PBEsol gives GaCo5Sc2B2 (space group P4/mbm) a calculated band gap of 0.00 eV.
LDA predicts that GaV8C4 (space group C2/m) has a net moment of 0.00 μB per atom.
r²SCAN gives Ga2Fe3Ge4 (space group Cmcm) a density of 7.71 g/cm³, an energy above competing phases of 156 meV/atom, a cohesive energy of 3.82 eV/atom and a states at Fermi level of 0.22 per eV per atom.
r²SCAN predicts that the (120) surface of Ca2Pd2Sb (space group Fdd2) has a work function of 3.80 eV.
r²SCAN predicts that an interstitial S atom in V3N2 (space group R-3c) has a change of the cell's net moment with one S atom added of 1.25 μB.
r²SCAN predicts that RuHf3Ca24O32 (space group Pm-3m) has an energy of formation of -3.22 eV per atom.
r²SCAN gives the (100) anti-Th3P4-type La4Sb3 surface a surface energy of 0.84 J/m².
the Wannier-Mott model (on r2SCAN's masses and permittivity) gives InAl4Sb5 (space group Imm2) (remark: by the Wannier-Mott model) a calculated binding energy of the exciton that the optical gap counts of 0.02 eV.